Calculated properties

We ran DFT (r2SCAN) on the (001) NbRhSi surface in Pnma (Rh-terminated, with Si beneath) and found that its work function is 4.28 eV.
We ran DFT (r2SCAN) on the (201) Zr₃Ga₂ surface in P4/mbm (Ga-terminated, with Zr beneath) and found that its work function is 4.21 eV.
We ran DFT (r2SCAN) on the (102) surface of SrAgAl6 in P4/mmm (ending in Al over Al and Al) and found that its work function is 4.20 eV.
We ran DFT (r2SCAN) on the (110) surface of VCo3 in Pm-3m (ending in 2 Co over VCo) and found that its work function is 4.73 eV.
When the (101) D022 VPt₃ surface in I4/mmm (Pt-terminated, with V beneath) is calculated with DFT (r2SCAN), the work function is 4.78 eV.
We ran DFT (r2SCAN) on the (101̄0) Lu₂In surface in P6₃/mmc (terminated by a half layer of Lu, with LuIn beneath) and found that its work function is 3.30 eV.
When the (0001) Sc₃Ru₃GeP₂ surface in P6̄2m (Sc₃Ge-terminated, with Ru₃P₂ beneath) is calculated with DFT (r2SCAN), the work function is 3.84 eV.
When the (001) Ti₁₃S₂₄ surface in P1̄ (terminated by S (out of 4 S), with a half layer of Ti, 3 S (out of 4 S), 2 Ti, 4 S, 2 Ti, 4 S and 3 Ti beneath) is calculated with DFT (r2SCAN), the work function is 5.41 eV.
We ran DFT (r2SCAN) on the (100) YbIr₂ surface in Fd3̄m (terminated by 2 Ir, with Yb beneath) and found that its work function is 4.74 eV.
We ran DFT (r2SCAN) on the (101̄1) Ba₇Al₁₃ surface in P3̄m1 (Al-terminated, with Al and Ba beneath) and found that its work function is 2.23 eV.
When the (111) V₃Fe surface in Pm3̄n (terminated by 3 V, with Fe beneath) is calculated with DFT (r2SCAN), the work function is 3.79 eV.
We ran DFT (r2SCAN) on the (010) Sr₂Ru₇O₁₈ surface in P1̄ (RuO₂-terminated, with O beneath) and found that its work function is 5.74 eV.
When the (103) Ca₂Co₆P₅ surface in I4/mmm (terminated by a half layer of P, with P and Co beneath) is calculated with DFT (r2SCAN), the work function is 4.47 eV.
We ran DFT (r2SCAN) on the (001) Zr₃GeN surface in Cmcm (Zr-terminated, with N beneath) and found that its work function is 3.37 eV.
When the (111) B2 TiCo surface in Pm3̄m (terminated by a half layer of Co, with Ti beneath) is calculated with DFT (r2SCAN), the work function is 3.62 eV.
We ran DFT (r2SCAN) on the (0001) surface of CoPdSb2 in P-3m1 (ending in Sb over Co) and found that its work function is 4.63 eV.